Calculated properties

With DFT (r2SCAN), we obtain for interstitial H near the interface of SiO2 on 4H-SiC(11-20) (1.8 Å into the amorphous SiO2 from interface 1, bonded to 1 O at charge +1, bonded to 1 O at charge -1) (remark: one site in one model; its rebonding leaves an atom further out short of a bond; the defect moves or rebonds away from this site; the H stays a proton, with its electrons on the stack's own atoms; its depth differs with its charge; the same calculation in HSE06 missed its lab check) an effective correlation energy U (charge 0) of -0.56 eV. Calculations on a near-interfacial V_O center in the Al₂O₃ (amorphous)/β-Ga₂O₃(2̄01) stack (layer: amorphous Al₂O₃, distance from interface 1: 3.7 Å, bonded atoms: 3 Al) with hybrid DFT (HSE06) (remark: one site in one model; a lower structure may be missing; this method missed its lab check) yield an effective correlation energy U (charge +1) of -0.24 eV. With HISS, we obtain for interstitially incorporated O close to where the SiO₂ film meets the Si(001) substrate in model 2 (5.7 Å into amorphous SiO₂ from interface 2, bonded to 1 O + 1 Si at charge 0 and to 2 Si at charge -2) (remark: one site in one model; the same calculation in HSE06 missed its lab check) an effective correlation energy U (charge -1) of -0.48 eV. With hybrid DFT (HSE06), we obtain for near-interface As_Ga in the pseudomorphic In₀.₅Ga₀.₅As/InP(001) heterostructure (d = 8.1 Å from interface 1 into In₀.₅Ga₀.₅As, NN: 4 As) (remark: one site in one model; this method missed its lab check) an effective correlation energy U (charge +1) of 0.28 eV. With DFT (r2SCAN), we obtain for a germanium vacancy (V_Ge) in the vicinity of the Ge(001)-GeO₂ interface (0.1 Å from interface 2 in a-GeO₂, coordinated by 1 Ge and 3 O) (remark: one site in one model; the defect moves or rebonds away from this site; includes a wider rearrangement of the stack; the same calculation in HSE06 missed its lab check) an effective correlation energy U (charge -1) of -1.53 eV. With hybrid DFT (HSE06), we obtain for an O vacancy near the interface of monoclinic ZrO₂(001) on amorphous SiO₂ (1.8 Å from interface 2 on the m-ZrO₂ side, 3-fold Zr-coordinated site) (remark: one site in one model; this method missed its lab check) an effective correlation energy U (charge 0) of 1.04 eV and an effective correlation energy U (charge -1) of 0.10 eV. With hybrid DFT (HSE06), we obtain for a Si vacancy near the interface of Si4O5N2 on Si(001) (1.0 Å into the Si from interface 1, at a site bonded to 1 O + 3 Si) (remark: one site in one model; its rebonding leaves an atom further out short of a bond; this method missed its lab check) an effective correlation energy U (charge +1) of 0.59 eV. Calculations on a silicon vacancy (V_Si) in the vicinity of the Si(001)-Si₂N₂O interface (site with 4 bonded Si neighbours, 9.0 Å into Si from interface 2) with HISS (remark: one site in one model; the defect moves or rebonds away from this site; a broken-symmetry spin state; the same calculation in HSE06 missed its lab check) yield an effective correlation energy U (charge -1) of 0.29 eV. With TASK, we obtain for H_i near the a-Al₂O₃/a-SiO₂ interface (host a-SiO₂, depth from interface 2: 4.3 Å, bonded neighbors: 1 O at q = +1, 1 Si at q = -1) (remark: one site in one model; its rebonding leaves an atom further out short of a bond; the H stays a proton, with its electrons on the stack's own atoms; its depth differs with its charge; the same calculation in HSE06 missed its lab check) an effective correlation energy U (charge 0) of -0.82 eV. With HISS, we obtain for an O vacancy in the interfacial region of orthorhombic HfO₂(100) on amorphous SiO₂ (o-HfO₂, d = 5.7 Å from interface 2, 3 Hf neighbours) (remark: one site in one model; a nearby site is lower; a lower state of another sort isn't counted; the same calculation in HSE06 missed its lab check) an effective correlation energy U (charge +1) of 0.47 eV. With HISS, we obtain for H interstitial adjacent to the As-terminated GaAs(001)/Al₂O₃ interface (2.4 Å into the GaAs from interface 2, the lower As-terminated (001) face of GaAs against Al2O3, bonded to 1 As at charge +1, bonded to 1 Ga at charge -1) (remark: one site in one model; its depth differs with its charge; the same calculation in HSE06 missed its lab check) an effective correlation energy U (charge 0) of -2.37 eV. Calculations on O vacancy near the amorphous La₂O₃/amorphous HfO₂ interface (layer: amorphous HfO₂, distance from interface 2: 4.1 Å, bonded atoms: 3 Hf) with HISS (remark: one site in one model; the same calculation in HSE06 missed its lab check) yield an effective correlation energy U (charge 0) of 1.17 eV and an effective correlation energy U (charge -1) of -0.06 eV. Calculations on nitrogen substituting for oxygen in amorphous gallium zinc oxide with Ga:Zn = 1:2 (parent site O, CN = 3: Ga (1.77 Å), Zn (1.90 Å), Zn (1.96 Å)) with hybrid DFT (HSE06) (remark: a learned potential made the glass; not checked against measurements, and a related check on crystals missed; a single hole may be bound too weakly; one site in one model) yield an effective correlation energy U of 0.12 eV. Calculations on molecular O₂ at an interstitial site in a-InGaZnO₄ with a reduced density of 4.75 g/cm³ (located by a void, where at net charge 0 it sits as triplet molecular O₂, one end forming a 2.42 Å Zn–O bond and the other O free of metal bonds) with DD-PBE0 (remark: a learned potential made the glass; not checked against measurements, and a related check on crystals missed; one site in one model) yield an effective correlation energy U of 0.24 eV. With HISS, we obtain for a vacancy on the Si site near the Al₂O₃-on-4H-SiC(0001) interface (in 4H-SiC, 4.0 Å from C-face Al₂O₃/4H-SiC(0001̄) interface 2, site coordinated by 4 C) (remark: one site in one model; the defect moves or rebonds away from this site; includes a wider rearrangement of the stack; involves a charge that breaks a bond of the interface's own; a broken-symmetry spin state; the same calculation in HSE06 missed its lab check) an effective correlation energy U (charge 0) of -0.10 eV. Calculations on nitrogen vacancy near the interface of (11̄00)-oriented GaN with Si₃N₄ (0.5 Å into GaN from interface no. 2, site having 3 Ga and 1 Si atoms as bonding partners) with TASK (remark: one site in one model; includes a wider rearrangement of the stack; involves a charge at which the stack's own anions bond to each other; not converged with the cell's size; the same calculation in HSE06 missed its lab check) yield an effective correlation energy U (charge +2) of -1.24 eV. Calculations on substitutional N on an O site near the amorphous HfO₂/amorphous InGa₃Zn₂O₈ interface (1.9 Å from interface 1 in a-HfO₂, coordinated by 3 Hf and 1 Zn) with HISS (remark: one site in one model; includes a wider rearrangement of the stack; the same calculation in HSE06 missed its lab check) yield an effective correlation energy U (charge +1) of 1.11 eV and an effective correlation energy U (charge 0) of -1.10 eV. Calculations on nitrogen vacancy near the interface of (0001)-oriented GaN with Al₂SiO₅ (1.5 Å into GaN from interface 1, Ga-polarity (0001) face of GaN touching Al₂SiO₅, 4 bonds to Ga) with DFT (r2SCAN) (remark: one site in one model; the defect moves or rebonds away from this site; includes a wider rearrangement of the stack; not converged with the cell's size; the same calculation in HSE06 missed its lab check) yield an effective correlation energy U (charge +2) of -0.51 eV and an effective correlation energy U (charge +1) of 1.20 eV. With hybrid DFT (HSE06), we obtain for substitutional N on an O site near the amorphous HfO₂/amorphous InGaZn₄O₇ interface (2.9 Å from interface 2 in a-InGaZn₄O₇, coordinated by 1 Ga and 3 Zn) (remark: one site in one model; includes a wider rearrangement of the stack; not converged with the cell's size; its depth differs with its charge; this method missed its lab check) an effective correlation energy U (charge +4) of 1.03 eV, an effective correlation energy U (charge +3) of 0.51 eV, an effective correlation energy U (charge +2) of -0.52 eV, an effective correlation energy U (charge +1) of 0.28 eV and an effective correlation energy U (charge 0) of -0.58 eV. With hybrid DFT (HSE06), we obtain for interstitial In near the interface of a-SiO₂ on a-InGaZnO₄ (interface model 2) (distance to interface 1 = 0.6 Å, in a-SiO₂, CN(O) = 6 at q = +3, CN(O) = 6 at q = +1) (remark: one site in one model; includes a wider rearrangement of the stack; not converged with the cell's size; this method missed its lab check) an effective correlation energy U (charge +2) of -1.30 eV. Calculations on O_i defect in amorphous In-Ga oxide, cation ratio In:Ga = 2:1 (site hosting a peroxide (O–O) dimer at q = 0, O neighbours In at 2.18, 2.23, 2.26 Å and O neighbours In at 2.17, 2.43, 2.56 Å) with hybrid DFT (HSE06) (remark: a learned potential made the glass; not checked against measurements, and a related check on crystals missed; a single hole may be bound too weakly; one site in one model; a lower form of another sort isn't counted) yield an effective correlation energy U of -1.38 eV. With HISS, we obtain for interstitial H near the interface of ZrO2/SiO2 on Si(001) (0.3 Å into the amorphous SiO2 from interface 4, the lower (001) face of Si against SiO2, bonded to 1 O at charge +1, bonded to 1 Si at charge -1) (remark: one site in one model; its depth differs with its charge; the same calculation in HSE06 missed its lab check) an effective correlation energy U (charge 0) of -1.85 eV. With DFT (r2SCAN), we obtain for an Al vacancy near the interface of pseudomorphic Al0.5Ga0.5N on GaN(0001) (1.0 Å into the Al0.5Ga0.5N from interface 2, the N face, (000-1), of GaN against Al0.5Ga0.5N, at a site bonded to 4 N) (remark: one site in one model; the defect moves or rebonds away from this site; not converged with the cell's size; a broken-symmetry spin state; the same calculation in HSE06 missed its lab check) an effective correlation energy U (charge +2) of -0.68 eV. Calculations on H_i near the a-HfO₂/1L-WS₂ interface (4.3 Å from interface 1 in a-HfO₂, coordinated by 1 Hf and 1 O in the +1 charge state and by 2 Hf in the -1 charge state) with HISS (remark: one site in one model; its depth differs with its charge; the same calculation in HSE06 missed its lab check) yield an effective correlation energy U (charge 0) of -4.24 eV.